- Ta5WMo4 (space group P4/mmm), (110) surface, 4.5 Å film: r2SCAN+D3(BJ) work function Φ 4.63 eV
- In2Ga3As4Sb (space group I-4m2): PET-MAD-S 1.6+D3(BJ) (machine-learned potential) V/N 25.7 A^3/atom